amorphous SiO2 with 4.1 F/nm², etch step (*O)2SiF2 + CF3(g) → (*O)SiF2(CF3) + *O• (CF3• breaking the Si-O back bond, from the Si side; once the site has reacted with 1 HF), initial first coordination shell of one Si: F at 1.56, 1.57 Å and O at 1.60, 1.60 Å, in-plane cell area 1.45 nm² by transition-state theory on HSE06-D3(BJ)//r²SCAN+rVV10 (remark: this method missed its lab check on barriers; one patch of a glass that a learned potential made; one site of one small amorphous model; semilocal DFT tends to lower or remove radicals' barriers; the surface is metastable, as it has a lower form) -> log10 of the rate of passing over the activation barrier in s⁻¹ per available site, gas reactant at 1 Torr, 25 °C -41.9, log10 of the rate of passing over the activation barrier in s⁻¹ per available site, gas reactant at 1 Torr, 250 °C -23.1, log10 of the rate of passing over the activation barrier in s⁻¹ per available site, gas reactant at 1 Torr, 600 °C -12.9, log10 of the rate constant (s⁻¹) from the adsorbed state at 25 °C -33.9, log10 of the rate constant (s⁻¹) from the adsorbed state at 250 °C -14.3
monoclinic hafnia, Mn replacing Hf (MnHf), charge -2, 5 unpaired electrons, no free-carrier scattering, 1×10²⁰ defects/cm³, axes a < b < c by r²SCAN + T-matrix and Boltzmann transport (remark: this method missed its lab check on dopants that give free carriers; the defect's scattering is probably a little low; leaves out scattering by the defect's spin or reorientation; the host's anharmonic force constants fit less well than usual) -> a-axis phonon thermal conductivity at 300 K 11.6 W/mK, phonon thermal conductivity in the b direction at 300 K 12.8 W/mK, lattice thermal conductivity κL along c* at 300 K 9.92 W/mK
HfSi2 [Cmcm], (110) surface, C49 structure, axes c < a < b, 17.7 Å slab, cut between atomic planes 0.70 Å apart, with Si outermost on both sides, reconstructed in a cell of 3.64 × 15.05 Å, on one of the slab's two faces, for the outermost Si atom by r2SCAN (remark: r2SCAN probably overstates the clean faces' magnetism; may depend on the slab's thickness; the slab may have begun to change phase, so it may depend on the thickness) -> Bader charge (lower of 2 distinct values) -0.40 e, Bader charge (higher of 2 distinct values) -0.06 e, shortest silicon–silicon separation, lesser of 2 distinct values 2.276 Å, shortest Si-Si distance, higher of its 2 distinct values 2.328 Å, local magnetic moment 0.00 μ_B
amorphous In-Zn oxide (In:Zn = 1:1), O atom (bonded to 2 In and 2 Zn; 3.09 Å from the defect) at an O vacancy holding one H (charge -1; as H on metal; the missing O was bonded to 1 In and 2 Zn; nearest metals Zn at 1.7 Å, In at 1.9 Å, Zn at 2.0 Å, Zn at 3.1 Å and Zn at 3.4 Å) by r2SCAN (remark: such values missed their lab check; a learned potential made the glass; it may ionize in a larger cell; metals trap two of the electrons, and in HSE06 such forms are almost never as stable as charge +1) -> C_Q (e²qQ/h) of ¹⁷O 2.39 MHz, EFG tensor asymmetry 0.66
SiH3SiH2SiH2 adsorbed on Co/Si-terminated CoSi(100) precovered with 4.3 PF3 per nm², 1.17 nm² cell by optB88-vdW//rev-vdW-DF2 (remark: the same calculation in rev-vdW-DF2 missed its lab check on clean surfaces; an adsorbed state may be short-lived; an adsorbate has partly split) -> change in adsorption energy relative to the clean surface (positive = weaker binding) 2.09 eV
monoclinic (P21/c) HfO2 with Sr on 3.12% of the cation sites and Nb on 6.25% of the cation sites, stress-free, one quasi-random Hf29Nb2SrO64 cell by PBEsol -> orientationally averaged static dielectric constant, clamped cell 19.5, lowest principal static dielectric constant at constant strain 15.6, intermediate principal low-frequency dielectric constant at constant strain, ionic plus electronic 20.3, highest principal static relative permittivity at constant strain 22.5
gaseous NbCl5(OMe2), name: pentachloro(dimethyl ether)niobium by ωB97X-D3(BJ) -> Nb Hirshfeld charge 0.72 e, least positive Hirshfeld charge at a single Cl center -0.19 e, most positive Hirshfeld charge on a single Cl atom -0.11 e, Hirshfeld charge on the dimethyl ether ligand 0.18 e
AlN (10-10) face with all top aluminum sites singly occupied by NH2 and all top nitrogen sites singly occupied by hydrogen, C atom (in C2H8AlN2; bonded to 3 H and C) of the adsorbed product of the step N-AlEt2* + N2H4 → N-AlEt(NHNH2)* + C2H6 (earlier: AlEt3 monomer binds at N-H and loses Et as C2H6), areal coverage of 1.08 per square nanometer by HSE06 ΔSCF on r²SCAN+rVV10 geometries (remark: not checked against measurements; the product may have lower forms) -> C 1s chemical shift ΔEb against C with 3 H and one C as neighbours in a free triethylaluminium (TEAl) molecule -1.41 eV
gallium zinc oxide (amorphous, 5 Ga per 1 Zn), O atom (bonded to 3 Ga at 1.81 to 1.94 Å), pristine, quenched model 5 by HSE06 on r²SCAN geometries (remark: such values missed their lab check; a learned potential made the glass) -> C_Q (e²qQ/h) of ¹⁷O 5.17 MHz
a shorted capacitor of wurtzite Al0.67Sc0.33N (0001) between Ir-ended IrAl(001) electrodes, 8 cation planes thick, ordered alloy with zigzag chains of the rarer cation, CsCl-type IrAl strained to fit the film, abrupt single-domain model, polarized from bottom to top, with one N moved from the film's outermost layer into the electrode at the top interface, one per 83 Å², neutral cell, planes counted from the interface that the polarization points away from by r²SCAN+rVV10 (remark: not checked against measurements; the electrode is strained by up to 5.7%) -> local band energy relative to EF in cation plane 7, with the defect minus without 0.03 eV, local band energy relative to EF in cation plane 8, with the defect minus without 0.10 eV
a-Al2O3 (7.2 OH/nm²), N atom (bonded to 2 C and W; accepting an H bond from O) of intact adsorbed W(NtBu)2(NMe2)2, areal coverage of 0.45 per square nanometer by r²SCAN ΔSCF on r²SCAN+rVV10 geometries (remark: its lab check passed, but had no case like this; one small patch, and a learned potential made the glass; the surface is metastable, as it has a lower form; at best metastable, as a reacted form is lower) -> EB(N 1s) (adsorbate-free surface E_vac = 0, calibrated to one experimental line) 402.80 eV
nickel substituting for aluminum at the (211) twin boundary in θ-CuAl2, Al-site substitution at the loosest site, GB area per solute 0.74 nm² by r2SCAN (remark: not checked against measurements) -> segregation energy relative to a substitutional site in bulk CuAl2 (negative = favorable segregation) -0.30 eV
amorphous Al2O3 film with Mo(110) top and bottom electrodes and 6.2 × 10¹⁴ cm⁻² of extra oxygen, O atom (bonded to 1 B at 1.37 Å and 1 Al at 1.77 Å with an angle of 119°; bonded to the added B; 2.5 Å into the amorphous Al2O3 from the electrode's outer plane) at interstitial B (1.2 Å outside the electrode's outer plane) in a stack by r²SCAN ΔSCF (remark: atoms' shifts narrowly missed their lab check; one small model of the interface; the stack has a lower, rebuilt form; includes a wider rearrangement of the stack; atoms move off their sites; the oxide's binding energies are probably too high) -> O 1s core-electron binding energy (CEBE) from the Fermi level, with one-line calibration to experiment 531.32 eV
In-Ga-Zn oxide (amorphous, 3:1:1 metal atomic ratio), O atom (bonded to 3 In and 1 Zn; 2.70 Å from the defect) at an O vacancy holding one H (charge -1; as H on metal; the missing O was bonded to 2 In, 1 Ga and 1 Zn; nearest metals Zn at 2.0 Å, Ga at 2.1 Å, In at 2.3 Å, In at 2.5 Å and In at 3.2 Å) by r2SCAN (remark: not checked against measurements; a learned potential made the glass; it may ionize in a larger cell; metals trap two of the electrons, and in HSE06 such forms are almost never as stable as charge +1; without the cell's charged background, about 0.2 eV higher per unit of positive charge; with the core hole its sign may differ) -> initial-state O 1s core-level binding energy shift relative to the O average in the defect-free film -0.07 eV, initial-state ΔBE(O 1s) vs. the same atom without the defect -0.13 eV
a Si dangling bond (backed by three N) near the interface of Si3N4 on the polar faces of Al0.25Ga0.75N, 1.0 Å into the amorphous Si3N4 from interface 2, the N face, (000-1), of Al0.25Ga0.75N against Si3N4, total charge 0, reaction: Si• + HCl → Si-Cl + H by r2SCAN (remark: one path at one site in one model; not checked against measurements) -> ΔE of reaction, isolated reactants to isolated products 0.76 eV
In-Ga-Zn oxide (amorphous, 1:3:6 metal atomic ratio), Zn atom (bonded to 4 O at 1.90 to 2.04 Å), pristine, quenched model 7 by r2SCAN (remark: such values missed their lab check; a learned potential made the glass) -> electric quadrupole interaction constant C_Q(⁶⁷Zn) 19.7 MHz, EFG tensor asymmetry 0.80